Simulation summary

[DFT-r2SCAN] Zn2MgY3 (space group P4/mmm, tetragonal): magnetic moment = 0.04 μB per atom
[DFT-r2SCAN] Al2PtNi2CoMn2 (space group P-4m2, tetragonal): magnetic moment = 1.28 μB per atom
[DFT-r2SCAN] Al12MoMg16 (space group R3m, rhombohedral): magnetic moment = 0.03 μB per atom
[DFT-r2SCAN] SnTa3P6O24 (space group R3, rhombohedral): magnetic moment = 0.03 μB per atom
[DFT-r2SCAN] Al5Co2MnHf2 (space group P4/mbm, tetragonal): magnetic moment = 0.00 μB per atom
[DFT-r2SCAN] PtIrFeNb (space group I-4m2, tetragonal): magnetic moment = 0.71 μB per atom
[DFT-r2SCAN] NpLuPO (space group Pmc21, orthorhombic): magnetic moment = 0.00 μB per atom
[DFT-r2SCAN] TaFeRbSe3 (space group P21/m, monoclinic): magnetic moment = 0.00 μB per atom